First-principles data

α-Al2O3 (space group R-3c), F on O's site next to interstitial H, charge -1, spin 1/2, about C1 symmetry, nucleus: H with 1 Al at 1.58 Å, part of the defect, 2.17 Å from the atom with the most spin
functional: r2SCAN on HSE06 geometries
remark: this charge is never the stable one
isotropic component of the ¹H hyperfine tensor: 52.1 MHz
electron–nuclear dipolar coupling A_dip of ¹H (A∥ = A_iso + 2A_dip): 14.6 MHz
spin-up minus spin-down electron count in the atom's Voronoi cell: 0.139 electrons